DFT results

Compound	Space group	System	Theory	Remark	Result	measured
Al2Se3	Cc	-	r2SCAN	-	net moment 0.00 μB per atom	-
La-Ni-Rh compound LaNi3Rh2	Cmmm, No. 65	-	r2SCAN	-	shear modulus 68 GPa; Young's modulus 179 GPa	-
aluminum chromium fluoride (AlCrF6)	Fm-3m, No. 225	-	PET-OMat corrected by r2SCAN, by classical dynamics at 300 K	-	linear thermal expansion at 300 K in dynamics under a potential corrected by DFT 19.1 10⁻⁶/K	-
molybdenum manganese boride (MoMn2B4)	Immm, No. 71	-	r2SCAN	-	volume 8.5 Å³ per atom	-
Ca-Ni-In compound CaNiIn2	Cmcm, No. 63	-	r2SCAN	-	density 6.40 g/cm³; energy above competing phases 3 meV/atom; cohesive energy 3.32 eV/atom; states at Fermi level 0.46 per eV per atom	-
chromium rhodium nitride (Cr3RhN)	Pm-3m, No. 221	-	r2SCAN	-	calculated band gap 0.00 eV	-
CaCu5-type ThNi5	-	-	r2SCAN	not an altermagnet	spin polarisation of a current along its best direction 0.00 %; largest altermagnetic splitting 0.00 eV; mean altermagnetic splitting 0.000 eV	-
barium copper oxide (Ba2Cu3O5)	Cmmm, No. 65	-	r2SCAN	-	bulk modulus 105 GPa	-
Ni8GeSi2	Immm, No. 71	-	r2SCAN	-	bulk modulus 211 GPa	-
lithium barium gallium germanide (Li2BaGa2Ge2)	R-3m, No. 166	(10-17) slab	r2SCAN	-	work function 3.68 eV	-
Cu2CdGeTe2S2	C2, No. 5	-	a photovoltaic cell's simulation (drift-diffusion, with HSE06's gap and AMSET on r2SCAN's bands)	-	cell efficiency under the lamp 8 %; fill factor under the lamp 60 %; short-circuit current per watt under the lamp 426 mA/W; open-circuit voltage under the lamp 0.31 V	-
silver cadmium aluminum sulfide (AgCd2AlS4)	Pmn2_1, No. 31	-	r2SCAN+rVV10	-	energy of formation -0.84 eV per atom	-
Dy-Ni-Zn compound DyNiZn	Pnma, No. 62	-	r2SCAN	-	volume 17.3 Å³ per atom	-
β-Ca2SiO4	P21/c	-	r2SCAN	-	energy of formation -3.31 eV per atom	formation enthalpy = -538 kcal/mol (β, single crystal, 298 K)
ZnAlON	Pca21	-	HSE06	-	calculated least direct gap 3.67 eV	-
Hf-Mn-Sn compound HfMn6Sn6	P6/mmm, No. 191	-	r2SCAN	-	bulk modulus 66 GPa	-
KCa(CO3)F	P-6m2, No. 187	-	diffusion Monte Carlo on cohesion (with LDA's fixed nodes)	-	cohesive energy by diffusion Monte Carlo 5.39 eV per atom	-
SnSbSe	C2/m, No. 12	-	r2SCAN+rVV10	-	energy of formation -0.18 eV per atom	-
Y-Ni-Zn compound Y4Ni3Zn	Pmm2, No. 25	-	r2SCAN	-	energy of formation -0.36 eV per atom	-
barium niobium vanadium oxide (Ba2NbVO6)	I4/mmm, No. 139	-	r2SCAN	-	density 6.46 g/cm³; energy above competing phases 4 meV/atom; cohesive energy 6.34 eV/atom; states at Fermi level 0.20 per eV per atom	-
sodium silver fluoride (NaAg4F5)	I4/m, No. 87	-	r2SCAN	-	shear modulus 14 GPa; Young's modulus 40 GPa	-
(20-21)-oriented Ti2AlN MAX phase surface	-	-	r2SCAN	-	surface energy 2.00 J/m²	-
Al2SiSe	I-42d	-	HSE06	-	calculated least direct gap 1.97 eV	-
ZnVO3	C2/c	-	r2SCAN+U	-	energy of formation -2.15 eV per atom	-